Calculated properties

LDA on PBEsol geometries gives a-Ti30Al45C25 (generated by melt quenching) (remark: some light atoms bonded to each other; a learned potential made the glass) a DOS(E_F) of 0.50 states/(eV atom). HSE06 on r2SCAN geometries predicts that an O atom (bonded to 2 In and 2 Ga at 1.88 to 2.45 Å) in amorphous indium gallium zinc oxide with an atomic ratio of In:Ga:Zn = 3:2:1 (defect-free quenched configuration #4) (remark: such values missed their lab check; a learned potential made the glass) has a NQCC C_Q for ¹⁷O of 2.72 MHz. optB88-vdW on rev-vdW-DF2 geometries gives an ordered monolayer of the sulfonic acid C10H5F17O3S (R-SO3H → RSO3* + ½ H2, R = 1H,1H,2H,2H-perfluorodecyl) on pristine (0001) facet of Ru (2.27 × 10¹⁴ molecules/cm², 1 per cell) (remark: not checked against measurements) an energy change per molecule on reaction of the gas with the uncoated surface (negative if energy is released) of -2.65 eV. LAK on r2SCAN geometries gives an O atom (bonded to 4 Zn; 3.31 Å from the defect) at interstitial H (charge -1; as H on metal; nearest metals Zn at 1.7 Å, Zn at 1.7 Å, Zn at 2.6 Å, Zn at 2.7 Å and Zn at 2.9 Å) in amorphous In-Zn-O with In:Zn = 1:2 (remark: such values missed their lab check; a learned potential made the glass; usually not the lowest form at this charge; includes a lasting rearrangement of the glass; the sign means little, as η is near 1) a NQCC C_Q for ¹⁷O of 2.15 MHz. r2SCAN+rVV10 predicts that the band of the torsion of OH bonded to Hf (one mode per cell) at the reacting site after the step O-Hf(OMe)3* + H2O → O-Hf(OH)(OMe)2* + MeOH (earlier: Hf(OMe)4 monomer binds at O-H and loses OMe as MeOH) on α-cristobalite SiO2(101) slab bearing 4.9 single silanols (≡Si-OH) per square nanometer of surface (cell area 1.6 nm²) (remark: not checked against measurements; the product may have lower forms; less sure, as it couples to atoms that were held) has an infrared band strength per cell for out-of-plane polarisation of 32 km/mol. rev-vdW-DF2 with HSE06 band edges gives a Cd_Al center in YAG (yttrium aluminum garnet) (Wyckoff site 16a, coordination number 6 with O ligands, mean distance 1.92 Å, each chemical potential equal to the energy per atom of the pure element) (remark: not converged with the cell's size; not checked against measurements) an energy of defect formation with the Fermi level at the gap centre of 6.41 eV and a thermodynamically stable charge state at E_F = E_VBM + E_g/2 of -1 e. HSE06 on r2SCAN geometries gives aluminum arsenide (space group F-43m) (sheared along [11-2] on the (111) plane with hydrostatic pressure held at 4 GPa, remaining stresses relaxed, stress and strain referenced to the hydrostatically compressed crystal) (remark: on a coarse k-mesh that may miss the band edges) an E_g at σ_max(r2SCAN) of 0.00 eV. r2SCAN+rVV10 gives (benzene)(1,3-cyclohexadiene)ruthenium adsorbed on bare β-Mo2N(001) (undissociated, 0.69 molecules/nm²) (remark: this method missed its lab check; partly dissociated, with a bond stretched by over 18%; the surface is metastable, as it has a lower form) an adsorption energy, negative when adsorption is favourable of -3.61 eV. ωB97M-V/SMD//B3LYP-D4 gives Si–Ge bond cleavage in Si(GeH3)3-GeH3 (SiGe cluster model) by HF2⁻ and NH4⁺ in aqueous solution (3 additional explicit water molecules, 1 M preassociated etchant, direct pathway without adduct formation) (remark: this method missed its lab check) an electronic energy of the entrance-channel complex relative to the separated-reactant asymptote of -29.1 kJ mol⁻¹, an electronic energy of the first transition state relative to the separated reactants (Si-F forms, Si-Ge breaks and H transfer) of 53.9 kJ/mol, an electronic energy ΔE of the intermediate (scissile bond broken, incoming group attached to the center) with respect to the free reactants of 45.6 kJ mol⁻¹, an electronic energy ΔE of the second TS (transfer of H) measured from the separated reactants of 58.5 kJ mol⁻¹ and a ΔE_el(separated reactants → product complex) of -58.4 kJ mol⁻¹. DFT (r2SCAN) gives an H atom (neighbours Ga at 1.55 Å (which has 3 O); nearest O at 2.48 and 2.65 Å) at an O vacancy holding two H (charge 0; as two H on metals; the missing O was bonded to 2 Ga; nearest metals Ga at 1.7 Å, Ga at 1.9 Å, Ga at 2.6 Å, In at 3.4 Å and In at 3.5 Å) in amorphous In-Ga-O with In:Ga = 1:2 (remark: such values missed their lab check, which had only other elements; a learned potential made the glass; includes a lasting rearrangement of the glass) a ²H quadrupole coupling constant C_Q of 0.082 MHz and an electric-field-gradient (EFG) asymmetry η of 0.10. optB86b-vdW on r2SCAN geometries predicts that In interstitial migration in vanadium aluminum carbide (space group P63/mmc) (remark: not checked against measurements) has an activation energy for migration within the (001) plane of 0.96 eV, an upper bound on the migration barrier for three-dimensional diffusion of 8.39 eV, a highest saddle-point energy along the In diffusion path relative to bulk In of 5.17 eV, a ΔE (true interstitial − most stable form, on a host atom's site) of 0.92 eV and a direct interstitial hopping barrier (no intermediate substitutional configuration) of 7.70 eV. HSE06 on r2SCAN geometries gives an O atom (bonded to 3 Ga; 3.10 Å from the defect) at an O vacancy (charge +2; the missing O was bonded to 3 Ga; nearest metals Ga at 1.9 Å, Ga at 1.9 Å, Ga at 2.0 Å, Ga at 3.1 Å and Ga at 3.2 Å) in amorphous Ga2O3 (remark: such values missed their lab check; a learned potential made the glass) a NQCC C_Q for ¹⁷O of 6.71 MHz. PBEsol on r2SCAN+rVV10 geometries gives a short-circuited capacitor of (100)-oriented tetragonal ZrO2 (space group P42/nmc) with (110)-oriented iridium electrodes (8 cation planes, film clamped to the polar phase's lattice, pseudocubic indices, fourfold axis in-plane along the polar phase's long axis, fcc Ir strained to the film, abrupt single-domain model) (remark: not checked against measurements) an energy relative to the same capacitor with the film in the polar phase of 36 meV per formula unit and an interfacial and field component of the energy relative to the capacitor with a polar film of 0.00 J/m². DFT-PBEsol gives antisite disorder in CoSi (space group P213) (long-range order parameter 0.90, where 1 is ordered and 0 random, begun with parallel moments) a density ρ of 6.74 g/cm3 and a volume change relative to the perfect crystal with the same number of lattice sites (uncertainty at least 0.5 percentage points) of 1.6 %. DFT (r2SCAN) gives Si-site B impurity at the basal 90° Shockley partial dislocation with C core in silicon carbide (space group P63mc) (4H polytype, Burgers vector 1/3⟨1-100⟩, line along ⟨11-20⟩, glide plane (0001), core structure: glide set, with the single-period reconstruction, one defect per 12.3 Å of line) a nearest-neighbour distance of B in the bulk, charge state -1 of 1.76 Å and a Löwdin charge of B in the bulk, charge state -1 of 0.10 e. DFT (r2SCAN) predicts that an O atom (bonded to 2 In and 1 Ga; 3.81 Å from the defect) at interstitial H (charge -1; as a hydroxyl; nearest metals In at 2.5 Å, Ga at 2.7 Å, In at 2.8 Å, In at 2.8 Å and Ga at 2.9 Å) in amorphous In-Ga oxide (In:Ga = 2:1) (remark: such values missed their lab check; a learned potential made the glass; it may ionize in a larger cell; metals trap two of the electrons, and in HSE06 such forms are almost never as stable as charge +1; includes a lasting rearrangement of the glass) has a NQCC C_Q for ¹⁷O of 5.43 MHz and an electric-field-gradient (EFG) asymmetry η of 0.25. RPBE//r2SCAN+rVV10 predicts that the reaction C2H5* + H* → C2H6(g) (recombinative desorption) at a threefold atom at the trench's edge and the dimer atom that it bears (In-C2H5 and As-H) on otherwise clean InAs(001)-β2(2×4) (2.96 nm² cell) (remark: r2SCAN+rVV10 missed its lab check on barriers; a higher saddle may lie on the way) has an E_a of 1.57 eV and a ΔE‡_rev (adsorbed products) of 2.24 eV. DFT (r2SCAN) gives zirconium mononitride (space group Fm-3m) (under equibiaxial tensile strain in the (111) plane, relaxed along the normal) a true stress averaged over the two in-plane directions at ε_biax = 0.8% of 3.61 GPa, a true stress averaged over the two in-plane directions at ε_biax = 2% of 8.78 GPa, a true stress averaged over the two in-plane directions at ε_biax = 4% of 17.0 GPa, a true stress averaged over the two in-plane directions at ε_biax = 6% of 24.4 GPa, a true stress averaged over the two in-plane directions at ε_biax = 8% of 30.8 GPa and a true stress averaged over the two in-plane directions at ε_biax = 10% of 36.2 GPa. r2SCAN+rVV10//rev-vdW-DF2 predicts that CuH adsorbed on Al/Cu-terminated θ-CuAl2(101) (remark: the same calculation in rev-vdW-DF2 missed its lab check) has a ΔE_f vs. Cu(s) and H2(g) of -0.21 eV. HSE06 ΔSCF on r2SCAN+rVV10 geometries gives a C atom (bonded to 2 F and C, and to O of the surface) of intact adsorbed hexafluorobutadiene on bare (-111) surface of monoclinic HfO2 (areal coverage of 0.76 per square nanometer) (remark: its lab check passed, but had no case like this; at best metastable, as a reacted form is lower) a C 1s core-level binding energy (CLBE, from the surface's pre-adsorption vacuum level, aligned to one measured peak) of 296.72 eV. HSE06 on r2SCAN geometries gives a Ga atom (bonded to 4 O at 1.80 to 1.88 Å) (the lower in coupling of 2 such) in amorphous Ga-Zn-O with Ga:Zn = 5:1 (defect-free quenched configuration #7) (remark: such values missed their lab check; a learned potential made the glass) a ⁷¹Ga quadrupole coupling C_Q (eQV_zz/h) of -17.3 MHz. r2SCAN+rVV10 gives the band of the rock of CH3 bonded to N (mixed with the N-C stretch of CH2 bonded to C and N; rock of CH3 bonded to C; the higher in wavenumber of 2 such; 3 modes per cell) at the reacting site after the step O-H* + Hf(NEtMe)4 → O-Hf(NEtMe)3* + HNEtMe on Ge(100)-(2×1), with one OH and one H on each dimer, and every OH on the same side of the row (1.3 nm² cell) (remark: the product may have lower forms) a contrib. of named motion to band of 36 %. optB88-vdW//rev-vdW-DF2 predicts that *CH3CH2I → *C2H5 + *I on PF3*-precovered Mo(110), 3.6 PF3* nm⁻² (surface cell area 1.12 nm²) (remark: the same calculation in rev-vdW-DF2 missed its lab check on clean surfaces' barriers; any barrier to entering the layer is left out; further bonds break past the saddle) has an apparent activation energy relative to the gas-phase reactant of -1.68 eV. r2SCAN+rVV10 on rescaled PBEsol geometries predicts that a kink in a step parallel to the [1-10] direction on the (110) facet of metallic rhodium (space group Fm-3m) (using the kinked (15 17 -3) surface without reconstruction, kink separation 8.0 Å, terraces of width 10.1 Å) (remark: this method missed its lab check; not converged with the slab's thickness or the k-mesh; run without spin, though a magnetic state lies lower) has a mean thermal kink spacing x_0 (independent-kink estimate, 25 °C) of 8400 nm, a mean thermal kink spacing x_0 (independent-kink estimate, 200 °C) of 140 nm and a mean thermal kink spacing x_0 (independent-kink estimate, 400 °C) of 18 nm. r2SCAN+rVV10 predicts that a Sn_Se center in ordered GeSe0.75S0.25 (space group P-1) (ordered alloy, Wyckoff position 2i, coordinated by 3 Ge at an average distance of 2.57 Å) has a shortest Sn–Ge separation, defect charge +4 of 2.71 Å, a Sn displacement from the ideal lattice site, charge state +4 of 1.72 Å, a shortest Sn–Ge separation, defect charge +2 of 2.68 Å, a Sn displacement from the ideal lattice site, charge state +2 of 0.70 Å, a shortest Sn–Ge separation, defect charge 0 of 2.69 Å and a Sn displacement from the ideal lattice site, charge state 0 of 0.19 Å. HSE06 ΔSCF on r2SCAN+rVV10 geometries gives a surface O atom (bonded to H and Zn, and to Sn of the adsorbate; 0.7 Å above the adsorbate-free surface's top heavy atom) beside the adsorbed product of the step O-H* + SnI4 → O-SnI3* + HI on hydroxylated wz-ZnO(0001) (5.6 μ-OH nm⁻²) (areal coverage of 0.92 per square nanometer) (remark: its lab check passed, but had no case like this; the slab has an unscreened polarization field; the slab's own field lowers the top's lines by roughly 0.2 eV against the substrate's; the product may have lower forms) an O 1s core-level binding energy (CLBE, from the surface's pre-adsorption vacuum level, aligned to one measured peak) of 535.54 eV and an E_B(O 1s) − E_B(substrate O 1s) of 2.43 eV. r2SCAN on HSE06 geometries predicts that the (Ta_Zr + Cl_O) complex in monoclinic zirconium oxide (space group P21/c) (charge +1, spin 1/2, on the O site with 3 Zr at a mean 2.09 Å, about C1 symmetry, nucleus: Zr with 7 O at 2.04 to 2.32 Å, 4.0 Å from the atom with the most spin) (remark: not checked against measurements) has a C_Q(⁹¹Zr) of -23.3 MHz. r2SCAN+rVV10 gives one Ne atom in amorphous GeSe2 (at one cell's bottleneck, in a ring of 10 Ge and 10 Se atoms, centred 2.53 Å from the nearest atom of the undisturbed glass, closest contact Ne to Se 2.77 Å) (remark: not checked against measurements; a learned potential made the glass; the top is approximate, as no saddle converged) a bottleneck energy of the easiest permeation path through the glass, relative to the permeant in vacuum of 0.35 eV, a diffusion energy barrier ΔE_diff (top of the easiest pathway through the glass, with the lowest-energy site as zero) of 0.49 eV and a ΔZPE (permeation barrier) of 0.02 eV. DFT (r2SCAN) predicts that an O atom (bonded to 2 In and 2 Zn; 2.78 Å from the defect) at an O vacancy holding one H (charge -1; as H on metal; the missing O was bonded to 1 In and 3 Zn; nearest metals Zn at 1.3 Å, In at 2.0 Å, Zn at 2.1 Å, Zn at 2.3 Å and Zn at 3.1 Å) in amorphous In-Zn-O with In:Zn = 1:3 (remark: not checked against measurements; a learned potential made the glass; it may ionize in a larger cell; metals trap two of the electrons, and in HSE06 such forms are almost never as stable as charge +1; without the cell's charged background, about 0.2 eV higher per unit of positive charge; with the core hole its sign may differ) has an initial-state O 1s core-level binding energy shift relative to the O average in the defect-free film of 0.26 eV and an O 1s binding energy shift in the initial-state approximation, relative to the same atom without the defect of 0.09 eV. a mean-field microkinetic model on r2SCAN+rVV10//rev-vdW-DF2 (worse than guessing on published processes) predicts that thermal ALD of Co on Co(0001) from Co(CH2CHCH2)(CO)3, then N2O (doses: 10 Pa for 2 s then 100 Pa for 10 s, with 5 s purges) (remark: this model missed its lab check; the model has no sink for the precursor's carbon, so any that stays limits growth; saturation is unsure, as dense layers rebuild the surface; unlimited, CVD-like growth from an endless supply of gas, with solid C favoured; the precursor alone deposits more if its residues can form a compound) has a net Co deposition per ALD cycle at 300 °C of 17 atoms/nm² and a net Co deposition per ALD cycle at 400 °C of 27 atoms/nm². DD-r2SCAN gives a Tc_Al center in aluminum nitride (net magnetization 4 μB (q = 0), 5 μB (q = -1), metastable geometry for q = 0) a configuration coordinate displacement ΔQ for the 0/-1 transition of 1.99 amu^½ Å and a largest atomic displacement between the 0 and -1 charge states of 0.27 Å. DFT (r2SCAN) predicts that vacancy-assisted Na migration in titanium (space group P63/mmc) (substitutional on the Ti site, paired with V_Ti) (remark: a structure wasn't relaxed in its final electronic state) has a Na magnetic moment at the saddle point of 0.02 μ_B, a relaxation volume ΔV_rel at the transition state of -0.8 Å^3 and a minimum Na-Ti distance at the transition state of 2.86 Å.